DFT results

## ZnO (hexagonal, P63mc) with 2.78% Ce occupancy on the Zn site (1.2×10²¹ cm⁻³), periodic array of neutral dopants, undoped r2SCAN lattice, site symmetry m, no SOC
HSE06 on r²SCAN geometries results
remark: this method missed its lab check; another form is close in energy, and other methods may prefer it
rigid-band optical mass m*_opt along c of the undoped crystal at matched electron density: 0.435 m₀
optical effective mass perpendicular to the c axis (undoped host, rigid bands, same electron concentration): 0.453 m₀